Computed values

[rev-vdW-DF2] cyclo[C(CH2CH3)CH2CH2CH2CH2CH] adsorbed on Mo(110) (remark: this method missed its lab check on binding energies): adsorption free energy in the harmonic approximation at 200 °C and 10 Pa = -0.29 eV, adsorption free energy in the harmonic approximation at 300 °C and 10 Pa = 0.00 eV, adsorption free energy in the harmonic approximation at 400 °C and 10 Pa = 0.29 eV
[B2GP-PLYP-D3(BJ)//ωB97X-D3(BJ)] gas-phase dissociation Ir(C5Me5)(CO)2 → Ir(CO)2 + C5Me5 (remark: not checked against measurements): bond strength (BDE, 0 K) = 4.58 eV
[r²SCAN] amorphous ternary oxide containing indium and zinc in a mole ratio of 5 to 1, In atom (bonded to 6 O at 2.14 to 2.29 Å), defect-free quenched configuration #1 (remark: such values missed their lab check, which had only other elements; a learned potential made the glass): ¹¹⁵In NQCC (C_Q) = 211 MHz, electric-field-gradient (EFG) asymmetry η = 0.64
[r²SCAN] a-InGaZnO4 obtained at a quenching rate of 270 K ps⁻¹, O atom (bonded to 1 In and 2 Ga; 2.75 Å from the defect) at an O vacancy (charge 0; the missing O was bonded to 2 In and 1 Zn; nearest metals Zn at 1.7 Å, In at 1.8 Å, In at 2.3 Å, Ga at 3.2 Å and Ga at 3.2 Å) (remark: such values missed their lab check; a learned potential made the glass; the sign means little, as η is near 1): ¹⁷O NMR quadrupolar coupling parameter C_Q = 4.52 MHz, electric-field-gradient (EFG) asymmetry η = 0.91
[GGA-PBEsol] SrTiO3–LaAlO3 perovskite superlattice with (110) orientation, alternating 2 and 2 cation planes, zero stress (remark: not checked against measurements): excess energy over a mechanical mixture of 0.5 perovskite SrTiO3 and 0.5 perovskite LaAlO3 = 28.6 meV per formula unit
[scalar-relativistic r2SCAN] isolated neutral Fe–Ge atom pair, lowest-energy electronic state found: energy of the second-lowest electron configuration found relative to the lowest at r = 0.3 Å = 0.15 eV, energy of the second-lowest electron configuration found relative to the lowest at r = 0.8 Å = 0.23 eV, energy of the second-lowest electron configuration found relative to the lowest at r = 0.9 Å = 0.11 eV, energy of the second-lowest electron configuration found relative to the lowest at r = 1 Å = 0.34 eV, energy of the second-lowest electron configuration found relative to the lowest at r = 1.1 Å = 0.23 eV, energy of the second-lowest electron configuration found relative to the lowest at r = 1.2 Å = 0.02 eV
[r²SCAN] cubic Ni-Al compound NiAl [Pm-3m], fully relaxed (123)[-1-11] shear deformation: interatomic distance of the Ni-Ni neighbours stretched most by the load at 17.5% strain in shear = 3.194 Å, interatomic distance of the Ni-Ni neighbours stretched most by the load at 21% strain in shear = 3.262 Å, interatomic distance of the Ni-Ni neighbours stretched most by the load at 24.5% strain in shear = 3.329 Å, interatomic distance of the Ni-Ni neighbours stretched most by the load at 28% strain in shear = 3.394 Å, interatomic distance of the Ni-Ni neighbours stretched most by the load at 29.8% strain in shear = 3.425 Å, interatomic distance of the Ni-Ni neighbours stretched most by the load at 31.5% strain in shear = 3.456 Å
[HSE06 ΔSCF] SiO2 (nitrided) on SiC (4H polytype, polar planes), Si atom (bonded to 2 O at 1.65 to 1.66 Å, 1 N at 1.78 Å and 1 Si at 2.43 Å; 1.5 Å from the defect's centre; 2.4 Å into the amorphous SiO2 from the interface at the Si face (0001) of 4H-SiC) at an O vacancy (charge 0; 2.0 Å into the amorphous SiO2 from the interface at the Si face (0001) of 4H-SiC) in a stack (remark: atoms' shifts narrowly missed their lab check; one small model of the interface; the frozen core made Si's shifts 12% too large in test molecules; includes this model's interface dipole): E_B(Si 2p) − ⟨E_B⟩(Si 2p inside defect-free 4H-SiC) = 1.41 eV
[HSE06-D3(BJ)//r2SCAN+rVV10] amorphous TiO2 surface with an OH density of 4.1 nm⁻², reaction C5H13O2Si* + H* → C3H8 + C2H6O2Si* at a full inhibitor layer of trimethoxy(propyl)silane (bound by Si(nPr)(OMe)3 + H* → SiC5H13O2* + CH4O; 2.0 per nm²), 1.46 nm² of surface per supercell (remark: r2SCAN+rVV10 missed its lab check on layers' densities and losses; one patch of a glass that a learned potential made; other bonds change too): ΔE_rxn to the adsorbed products = 0.03 eV, E_rxn, separated final state = 0.34 eV, ΔE_des (gaseous product) = 0.31 eV
[r²SCAN] non-crystalline In-Zn oxide with In and Zn in a 1:3 molar ratio (remark: a learned potential made the glass): 3-fold coordinated Zn fraction = 2 %, 4-fold coordinated Zn fraction = 83 %, 5-fold coordinated Zn fraction = 14 %, 6-fold coordinated Zn fraction = 0 %
[r²SCAN] Si substituting for Ru at the Σ3 (112)[1-10] symmetric tilt grain boundary in CsCl-type RuAl, one solute atom per 0.87 nm² (remark: not checked against measurements; the host has moments that may be an artifact): ΔW_sep per solute atom (Rice-Wang), solute at the most stable site of either fracture surface, negative for embrittlement = -2.17 eV, change in ideal work of separation per area, solute in its most stable free-surface site on either side = -0.40 J/m2, E(solute at its most stable site on either fracture surface) − E(solute substituted in bulk RuAl) = -3.02 eV
[HISS] oxygen interstitial defect in a-In-Zn-O, In/Zn = 2/1, at a site where it rests at charge 0 as a peroxide ion, with O bonded to In at 2.26 Å, In at 2.31 Å, In at 2.34 Å, and O bonded to In at 2.22 Å, In at 2.33 Å, Zn at 2.47 Å (remark: a learned potential made the glass; not checked against measurements, and a related check on crystals missed; a single hole may be bound too weakly; one site in one model): effective U parameter (correlation energy) = -1.14 eV